r2SCAN run on HgMg2Te3 in Fdd2, No. 43, temperature: 300 finished: r2SCAN-BTE phonon thermal conductivity at 300 K, maximised over all directions = 1.18 W/mK, mean κ_lat at 300 K with no phonon–isotope scattering (r2SCAN phonon BTE) = 1.09 W/mK, fractional four-phonon contribution to the inverse lifetime of heat-carrying phonons at 300 K from Boltzmann transport theory at the r2SCAN level = 22.8 %, MFP below which phonons contribute 50% of κ_lat at 300 K (r²SCAN, BTE) = 101.0 nm, r2SCAN-BTE κl ∥ a at 300 K = 0.98 W/mK, phonon thermal conductivity along b at 300 K from r²SCAN Boltzmann transport calculations = 1.09 W/mK